Calculated properties

CdGeBr6 in R-3 by PBEsol -> formation energy from the elements -0.68 eV atom⁻¹
yttrium indium nitride (Y3InN) in Pm-3m by r2SCAN -> formation energy from the elements -1.22 eV atom⁻¹
Bi5Sn2Ga2Zn2Sb in C2 by PET-OMat-S (machine-learned potential) -> formation energy from the elements 0.07 eV atom⁻¹
lanthanum iridium gallium nitride (LaIrGaN) in P4/nmm by BEEF-vdW -> formation energy from the elements -0.82 eV atom⁻¹
vanadium titanium molybdenum silicide (V2TiMoSi4) in Pm by MACE-MPA-0 (machine-learned potential) -> formation energy from the elements -0.47 eV atom⁻¹
TlTeS in P1 by r2SCAN -> formation energy from the elements -0.24 eV atom⁻¹
ordered Ta0.5Nb0.5N in Amm2 by r²SCAN+rVV10 -> formation energy from the elements -1.32 eV atom⁻¹
niobium carbide (Nb3C2) in C2/m by HSE06 (remark: doubtful: it includes the strain energy of another functional's geometry) -> formation energy from the elements -0.70 eV atom⁻¹
francium rubidium sulfide (FrRbS4) in C2/m by PBEsol -> formation energy from the elements -0.61 eV atom⁻¹
Ga2MnS2Se2 in P1 by HSE06 -> formation energy from the elements -0.88 eV atom⁻¹
yttrium scandium gallium nitride (Y3Sc2GaN6) in P3m1 by PET-OMat-S (machine-learned potential) -> formation energy from the elements -1.49 eV atom⁻¹
BaAu2Ga2 intermetallic in I4/mmm by rSCAN (remark: doubtful: it includes the strain energy of another functional's geometry) -> formation energy from the elements -0.60 eV atom⁻¹
La3RuZn2 in P4/mmm by AM05 (remark: doubtful: it includes the strain energy of another functional's geometry) -> formation energy from the elements -0.16 eV atom⁻¹
titanium niobium copper silicide (TiNbCu2Si4) in P4mm by r²SCAN+SOC -> formation energy from the elements -0.46 eV atom⁻¹
silver nickel phosphide (AgNiP) in F-43m by PET-OMat-S (machine-learned potential) -> formation energy from the elements 0.07 eV atom⁻¹
manganese aluminum germanide (MnAlGe) in I4mm by r2SCAN -> formation energy from the elements -0.06 eV atom⁻¹
HfAuCu in P4/nmm by TM -> formation energy from the elements -0.30 eV atom⁻¹
LiCsSO4 in F-43m by PBEsol+D3(BJ) -> formation energy from the elements -2.05 eV atom⁻¹
ordered W0.625Mo0.375 in P-4m2 by r2SCAN -> formation energy from the elements 0.12 eV atom⁻¹
Li2GeSe3 in Cc by MACE-MPA-0 (machine-learned potential) -> formation energy from the elements -0.80 eV atom⁻¹
PtZrHfTeS5 in Cm by BLYP (remark: doubtful: it includes the strain energy of another functional's geometry) -> formation energy from the elements -1.09 eV atom⁻¹
LuLiSi2O6 in R-3 by LDA -> formation energy from the elements -3.17 eV atom⁻¹
ordered BaZn0.5Cd1.5Ge2 in C222 by PBEsol -> formation energy from the elements -0.40 eV atom⁻¹
BaCdPt2Ga intermetallic in I-4m2 by AM05 -> formation energy from the elements -0.56 eV atom⁻¹